Computed values

1. CsAuPuTe3 [No. 11]: r2SCAN+rVV10 magnetic moment per atom 0.00 Bohr magnetons per atom
2. Y3FePd12 [P4/mmm]: DFT-r2SCAN magnetic moment per atom 0.00 Bohr magnetons per atom